DFT results

BEEF-vdW run on Ba4O3 in P-43m, cubic finished: bulk modulus B = 31 GPa
PET-MAD-S 1.6 (machine-learned potential) run on Ca2Ga2In in Immm, orthorhombic finished: bulk modulus B = 42 GPa
PBEsol run on Pd6Pt2Ag in Immm, orthorhombic finished: bulk modulus B = 211 GPa
MACE-MPA-0 (machine-learned potential) run on Ba2Rh2Si3Ge3 in C2, monoclinic finished: bulk modulus B = 84 GPa